Calculated properties

| Crystal | Space group | Case | Theory | Remark | Isotropic ⁹¹Zr hyperfine coupling a [MHz] |
|---|---|---|---|---|---|
| monoclinic ZrO2 | P21/c | fluorine–vacancy defect pair (F_O–v_O), charge 0, spin 1/2, on the O site with 4 Zr at a mean 2.21 Å and the O site with 3 Zr at a mean 2.09 Å, about C1 symmetry, nucleus: Zr with 6 O at 2.04 to 2.31 Å, 3.33 Å from the atom with the most spin | DD-PBE0 on HSE06 geometries | hardly checked against measurements for such a metal; much of the isotropic part may be the PAW potential's error; the isotropic part is numerically unsure by about 3 MHz; the orbital term is left out, and may be large; the isotropic part lacks core polarization | 8.15 |